Computed values

crystal; case; theory; remark; result
amorphous La2Hf2O7; Ru on Hf's site; HSE; "this method failed its lab check; a learned potential made the glass"; "σ[ε(+2/+1)] over sites, level referenced to the VBM 0.35 eV; σ[ε(+1/0)] over sites, level referenced to the VBM 0.20 eV; σ[ε(0/-1)] over sites, level referenced to the VBM 0.21 eV; σ[ε(-1/-2)] over sites, level referenced to the VBM 0.25 eV"
amorphous Ta84Zr16 oxide; -; r²SCAN+rVV10; a learned potential made the glass; "mean Born charge of O -2.50 e; mean Born charge of Ta 6.11 e; mean Born charge of Zr 5.55 e"
a-Ge6Sb24Se70 (at.%); -; r²SCAN with HSE06's shift; a learned potential made the glass; n(1550 nm) 3.026
amorphous W58Ta15B27 alloy (at.%); -; r²SCAN; a learned potential made the glass; "harmonic specific heat at 100 K 0.0975 J/(g K); harmonic specific heat at 150 K 0.123 J/(g K); harmonic specific heat at 200 K 0.138 J/(g K); harmonic specific heat at 250 K 0.149 J/(g K); harmonic specific heat at 300 K 0.157 J/(g K); harmonic specific heat at 400 K 0.166 J/(g K)"
a-As25Te57Se18 (at.%); -; r²SCAN+rVV10; "a learned potential made the glass; this method failed its lab check; its conductivities tend to be low"; "κAF(100 K) 0.124 W/mK; κAF(150 K) 0.128 W/mK; κAF(200 K) 0.130 W/mK; κAF(250 K) 0.131 W/mK; κAF(400 K) 0.131 W/mK; κAF(500 K) 0.132 W/mK"
amorphous Hf58Cu42; -; r²SCAN; a learned potential made the glass; "harmonic specific heat at 500 K 0.189 J/(g K); harmonic specific heat at 600 K 0.190 J/(g K)"
a-Si0.65La0.35O0.856N0.646; -; r²SCAN+rVV10; "a learned potential made the glass; this method failed its lab check; its conductivities tend to be low"; κAF(600 K) 0.854 W/mK
a-B58Si42 (mass density 2.279 g cm⁻³); -; r²SCAN+rVV10; "a learned potential made the glass; this method failed its lab check; its conductivities tend to be low"; κAF(600 K) 0.876 W/mK
amorphous Fe49Co20Al16B15 alloy (at.%); -; r²SCAN; "a learned potential made the glass; this method failed its lab check"; phononic thermal conductivity kph at 300 K 0.84 W/mK
amorphous Ge-doped HfO2 (8 cation % Ge); -; r²SCAN+rVV10; a learned potential made the glass; "harmonic specific heat at 500 K 0.330 J/(g K); harmonic specific heat at 600 K 0.341 J/(g K)"
amorphous Fe75W7B18 alloy (at.%); -; r²SCAN; a learned potential made the glass; "mass per unit volume 8.561 g cm⁻³; mean coordination number 12.23; avg. bond length 2.507 Å; energy of formation ΔEf 0.082 eV atom⁻¹"
amorphous Si70Zn24Al6 oxide; -; r²SCAN+rVV10; a learned potential made the glass; "mean Born charge of Al 2.68 e; mean Born charge of O -1.66 e; mean Born charge of Si 3.20 e; mean Born charge of Zn 1.95 e"